First-principles data

crystal	case	functional	remark	free-surface segregation energy from a substitutional site in bulk Rh (negative if bound) (solute at its most stable site on either fracture surface) [eV]
Cu at the Σ9 symmetric tilt grain boundary with [11̄0] tilt axis and (221) habit plane in fcc Rh	0.87 nm² per solute atom	r²SCAN	not checked against measurements; the host has moments that may be an artifact	-0.59